Calculated properties

Calculations on trigonal ordered W0.5Mo0.5S1.75Se0.25 in #156 with PBE+D3(BJ) (remark: doubtful) yield an electron effective mass of 0.69 electron masses.
With DFT (LDA), we obtain for trigonal ordered AlTe0.25Se0.25S0.5 in #156 a computed band gap of 0.37 eV.
Calculations on rh-In2O3 with SevenNet-0 (machine-learned potential) yield an energy relative to the Pbca structure of -11.70 meV/atom.
Calculations on wurtzite CdO in P63mc with DFT-PBE yield a bulk modulus of 93 GPa. As measured, CdO (Fm-3m) has a bulk modulus of 140 GPa.